DFT results

SnSi7 in No. 25, neutral Sn-site vacancy, 32-atom cell, Si-rich / MACE-MPA-0 (machine-learned potential) / E_f: 2.42 eV
Cu2SeBr in No. 160, (11-20) surface plane, 5.8 Å film / GGA-PBEsol / mean distance to the closest neighbouring atom: 2.332 Å / slab thickness d between the centres of the outermost atoms: 4.491 Å / closest atom–atom distance: 2.289 Å